DFT results

rev-vdW-DF2 run on dissociation of adsorbed Mo(OH) into MoO* and H* on Si-terminated t-MoSi₂(112) (tetragonal) finished: breaking O-H bond distance at the TS = 1.39 Å, modulus of the imaginary harmonic frequency of the transition structure on a rigid slab = 1427 cm^-1, net Bader charge of the adsorbate at the transition state = 0.06 e, change in forward activation energy on including zero-point energy = -0.12 eV
rev-vdW-DF2 run on acac* + CH₃OH* → Hacac* + CH₃O* on Ru(10-11), Hacac: acetylacetone (enol), acac: acetylacetonate finished: breaking O-H bond distance at the TS = 1.19 Å, O-H bond length in the transition state (forming bond) = 1.23 Å, modulus of the imaginary harmonic frequency of the transition structure on a rigid slab = 577 cm^-1, net Bader charge of the adsorbate at the transition state = -1.15 e, change in forward activation energy on including zero-point energy = -0.08 eV
rev-vdW-DF2 run on the reaction H2O* + Cl* → HCl* + OH* on Mo(321) finished: breaking O-H bond distance at the TS = 1.69 Å, H-Cl bond length in the transition state (forming bond) = 1.38 Å, modulus of the imaginary harmonic frequency of the transition structure on a rigid slab = 94 cm^-1, net Bader charge of the adsorbate at the transition state = -0.65 e, change in forward activation energy on including zero-point energy = -0.10 eV
rev-vdW-DF2 run on *HCOOH + *Cl → *HCOO + *HCl on Rh(211) (remark: freeing the products takes more than this barrier; a reactant or product has no intact minimum) finished: breaking O-H bond distance at the TS = 2.29 Å, H-Cl bond length in the transition state (forming bond) = 1.32 Å, modulus of the imaginary harmonic frequency of the transition structure on a rigid slab = 73 cm^-1, net Bader charge of the adsorbate at the transition state = -0.51 e, change in forward activation energy on including zero-point energy = -0.11 eV